Nb3CN2 [P-6m2], neutral N antisite on the C site, 24-atom supercell, elemental reference states by MACE-MPA-0 (machine-learned potential) => formation energy E_f -2.1 eV
CdCoSb2S2 [Pm], substitutional Se impurity at the S site (next to 2 Cd, 1 Co and 1 Sb), 1-in-8 replacement by LDA => mean density of states in a window of roughly ±0.4 eV centred on EF 0.364 states/eV per atom
monoclinic tricobalt tetraselenide, (001)-oriented surface, slab thickness = 15.8 Å by HSE06 => largest on-site spin moment 2.109 μ_B
BiSnCu2 [P-6m2], (11-20)-oriented surface, slab thickness = 6.4 Å by optB88-vdW => electron work function 4.4 eV
Sn2SO, 2D form by PBEsol (remark: doubtful) => valence band maximum below the vacuum level 5.1 eV
alpha-lead monoxide [P4/nmm], 2D form, 4-layer stack by revPBE => valence band maximum below the vacuum level 4.0 eV
Nb4C2PS [P-6m2], neutral S-on-P antisite, under +2.4% of biaxial strain in the (0001) plane, 32-atom cell, from the pure elements by PBE => formation energy E_f -0.1 eV
Pd2Pt2Al3Ge [P1] by PBEsol => average distance from Pt to its 7 nearest neighbors 2.611 Å